At the MACE-MPA-0 (machine-learned potential) level, TaMg₁₄Na in P-6m2 shows a C44 of 17.38 GPa.

At the rVV10 level, GaInSe₂ in P6₃mc shows a C44 of 7.94 GPa and a Hill-averaged Poisson ratio of 0.284.